First-principles data

Crystal & Symmetry & Case & Theory & Vacuum work function [eV] \\
\hline
B20 FeGe & P213 & (201) surface & r2SCAN meta-GGA & 4.47 \\
breithauptite (NiSb) & P6$_{3}$/mmc & (10-12)-oriented surface, spin-paired calculation & r2SCAN meta-GGA & 4.77 \\
C2 Mo1 U1 (103) surface & Pnma & - & r2SCAN meta-GGA & 3.75 \\
Ga2 La1 Mg6 (113) surface & P4/mmm & - & r2SCAN meta-GGA & 3.76 \\
Ga1 Ni2 Ta1 (331) surface & Fm-3m & spin-paired calculation & r2SCAN meta-GGA & 4.78 \\
Sc5Te4Se & C2/m & (101) surface & r2SCAN meta-GGA & 3.07 \\
Cd3 Sc1 (0001) surface & P6$_{3}$/mmc & - & r2SCAN meta-GGA & 3.95 \\
Mo4 Ta3 Ti2 (103) surface & I4/mmm & - & DFT-LDA & 4.23 \\
Al1 Cu2 La1 Ni2 (100) surface & Cmmm & spin-paired calculation & r2SCAN meta-GGA & 3.75 \\
Ba3 Mg4 Y1 (112) surface & P4/mmm & - & r2SCAN meta-GGA & 2.63 \\
orthorhombic CaVO3 & Pnma & (120) surface & r2SCAN meta-GGA & 4.13 \\
As1 In1 Pd5 (001) surface & P4/mmm & - & DFT (PBEsol) & 5.15 \\